Si substituting for N (site 3 of 6) in In2Al2N3Sb [Pm] (1 in 12) was studied in HSE06, where its density of states within about 0.4 eV of the Fermi level equals 0.098 states/eV per atom.
Within r2SCAN+D3(BJ), SrYAgSTe2 [Cmcm] is found to have a calculated band gap of 1.26 eV.
The point defect Te(I) in orthorhombic PtBr2I2 [Cmmm, No. 65] (site fraction 1/10) was studied in r2SCAN+D3(BJ), where its net spin moment of the cell equals 1 μB and its largest spin moment on one atom equals 0.502 μB.
Within LDA, tetragonal Bi8Ni3Y4 [P-4m2, No. 115] is found to have a density of states within about 0.4 eV of the Fermi level of 0.584 states/eV per atom.
Mn2FePtPd8 [Cm] was studied in PET-OMat-S (machine-learned potential), where its shear modulus (Hill average) equals 59.40 GPa, its Young's modulus (Hill average) equals 157.8 GPa, its highest zone-centre vibration of the computed cell equals 224.1 cm⁻¹, its Poisson's ratio (Hill average) equals 0.329, its longitudinal speed of sound in a polycrystal equals 4.554 km/s and its transverse speed of sound in a polycrystal equals 2.300 km/s.
Zn substituting for Ga (next to 3 As and 1 Sb) in GaAl2As2Sb [P1] (1 in 4) was studied in HSE06, where its calculated widest gap near the Fermi level equals 1.010 eV and its calculated gap between filled and empty levels equals 0.000 eV.
The neutral point defect V(N) in hexagonal Mo3NbC2N2 [P-6m2, No. 187] (32 atoms/cell) was studied in r2SCAN, where its density of states within about 0.4 eV of the Fermi level equals 0.308 states/eV per atom.
triclinic Al3Co8Si5 [P1, No. 1] was studied in N12 (remark: doubtful: it includes the strain energy of another functional's geometry), where its energy of mixing from CoSi and CoAl in the P213 structure equals -37.53 meV/atom.
Within rMS-RPBEl, Ge substituting for Si (next to 1 Ni, 1 Si and 7 Zr) in Zr3NiSi3 [C2/m] (16.7% Ge) is found to have a density of states within about 0.4 eV of the Fermi level of 0.486 states/eV per atom.
tetragonal La2Sb [P4/nmm, No. 129] was studied in HSE06, where its calculated band gap equals 0.00 eV. When La2Sb (I4/mmm) is measured, the band gap is 0 eV (a metal, no gap).
orthorhombic Hg2Cd3SeTe4 [Imm2, No. 44] was studied in PBEsol (remark: without LO-TO splitting), where its top optical phonon equals 167 cm⁻¹.
Within PBEsol, Ba3CaMg2 [P4/mmm] is found to have an elastic constant C33 of 20.10 GPa, an elastic constant C44 of 16.63 GPa, a Poisson's ratio (Hill average) of 0.232, a longitudinal speed of sound in a polycrystal of 2.980 km/s, a transverse speed of sound in a polycrystal of 1.761 km/s and an elastic Debye temperature of 165.9 K.
NbC [Amm2] was studied in PBEsol+DMFT, where its largest lasting moment of a d shell in the paramagnet equals 0.127 μB, its largest instantaneous moment of a d shell equals 1.659 μB and its mass enhancement of the quasiparticles equals 1.091.
Within r2SCAN+rVV10, the (11-20) surface of Al4PAs3 [P3m1] (6.0 Å film) is found to have a surface energy of 0.98 J/m².
The point defect Na(Mg) in bridgmanite (MgSiO3) (site fraction 1/8) was studied in HLE17, where its calculated widest gap near the Fermi level equals 6.058 eV and its calculated gap between filled and empty levels equals 0.000 eV. Experiment gives undoped MgSiO3 (enstatite, Pbca) a band gap of 8.8 eV (300 K, normal-incidence specular reflectance).
a monoclinic CdNaSbS3(110) slab [C2/c, No. 15] (t_film = 8.5 Å) was studied in HISS, where its calculated smallest direct gap equals 1.394 eV.